First-principles data

Hf<sub>2</sub>PbCaO<sub>6</sub> (space group P4/mmm) was studied in MACE-MPA-0 (machine-learned potential), where its shear modulus (Hill average) equals 83.45 GPa, its Young's modulus (Hill average) equals 215.1 GPa, its elastic constant C11 equals 332.9 GPa, its elastic constant C12 equals 92.91 GPa, its elastic constant C13 equals 87.71 GPa and its elastic constant C33 equals 325.6 GPa.
ZnCaNI (space group R3m) was studied in PBE, where its lattice constant a equals 3.657 Å, its lattice constant c equals 20.57 Å, its density equals 5.154 g/cm³ and its mean distance to the nearest neighbour equals 2.525 Å.
Within optB88-vdW, Ti3SSe5 (space group P3m1) is found to have a volume of 22.0 Å³/atom.
Within revPBE, an atomically thin sheet of HAlO<sub>2</sub> (uniaxial strain of -1.2% in the sheet plane, transverse to the shortest primitive vector) is found to have a theoretical smallest direct gap of 4.716 eV.